harmonic transition-state theory on RPBE//rev-vdW-DF2 predicts that the reaction Ti(C2H4)Cl3* → TiCl3* + C2H4* on Al-terminated γ-TiAl(110) (remark: may include the slab's own magnetism) has a log10 kb (s⁻¹ per site, unit coverages) at 300 °C of 12.9.